crystal, system, theory, remark, result
amorphous Fe₀.₆P₀.₂₃Co₀.₁₇, -, r²SCAN, a learned potential made the glass, ρ 7.228 g cm⁻³; average CN 12.1; average distance between bonded atoms 2.546 Å; ΔE_form -0.143 eV/atom
amorphous Ta₀.₃₁Ti₀.₃₁Si₀.₁₇Te₀.₂₁O₂.₁₆, -, r2SCAN+rVV10, a learned potential made the glass; this method failed its lab check; its conductivities tend to be low, "thermal conductivity (Allen-Feldman, 600 K) 0.792 W m⁻¹ K⁻¹"
amorphous Zr57Al27Y16 oxynitride with 10% N, -, r2SCAN+rVV10, a learned potential made the glass; this method failed its lab check; its conductivities tend to be low, "thermal conductivity (Allen-Feldman, 600 K) 1.21 W m⁻¹ K⁻¹"
"amorphous silicon zirconium oxynitride (Zr/(Si+Zr) = 0.08, N/(N+O) = 0.17)", -, r2SCAN+rVV10, a learned potential made the glass; this method failed its lab check; its conductivities tend to be low, "thermal conductivity (Allen-Feldman, 100 K) 0.429 W m⁻¹ K⁻¹; thermal conductivity (Allen-Feldman, 150 K) 0.619 W m⁻¹ K⁻¹; thermal conductivity (Allen-Feldman, 200 K) 0.755 W m⁻¹ K⁻¹; thermal conductivity (Allen-Feldman, 250 K) 0.856 W m⁻¹ K⁻¹; thermal conductivity (Allen-Feldman, 400 K) 1.04 W m⁻¹ K⁻¹; thermal conductivity (Allen-Feldman, 500 K) 1.11 W m⁻¹ K⁻¹"
amorphous Al₀.₃₉Ta₀.₃₆Ti₀.₂₅O₁.₉₈, -, r2SCAN+rVV10, a learned potential made the glass; this method failed its lab check; its conductivities tend to be low, kAF (T = 300 K) 0.890 W m⁻¹ K⁻¹; thermal diffusivity (300 K) 0.375 mm²/s
amorphous Si54N46 at 2.725 g/cm³, -, r2SCAN+rVV10, a learned potential made the glass, minimum thermal conductivity κ_min at 300 K from the Cahill model 1.4 W m⁻¹ K⁻¹; high-temperature limit of the Cahill-Pohl minimum thermal conductivity 2.0 W m⁻¹ K⁻¹; longitudinal sound velocity 9.18 km s⁻¹; transverse speed of sound 5.39 km s⁻¹
amorphous Se₀.₇₃Ge₀.₂₇, -, r2SCAN+rVV10, a learned potential made the glass, phonon heat capacity Cv(100 K) in the harmonic approximation 0.215 J g⁻¹ K⁻¹; phonon heat capacity Cv(150 K) in the harmonic approximation 0.260 J g⁻¹ K⁻¹; phonon heat capacity Cv(200 K) in the harmonic approximation 0.284 J g⁻¹ K⁻¹; phonon heat capacity Cv(250 K) in the harmonic approximation 0.296 J g⁻¹ K⁻¹; phonon heat capacity Cv(300 K) in the harmonic approximation 0.304 J g⁻¹ K⁻¹; phonon heat capacity Cv(400 K) in the harmonic approximation 0.312 J g⁻¹ K⁻¹
"amorphous O-Si (33.3 at.% Si, balance O)", "Ca at an interstitial site (Caᵢ), averaged over sites", r²SCAN, the same calculation in HSE06 failed its lab check; a learned potential made the glass, (2+/+) level relative to the valence band maximum 4.42 eV; (+/0) level relative to the valence band maximum 3.75 eV; (2+/0) level relative to the valence band maximum 4.09 eV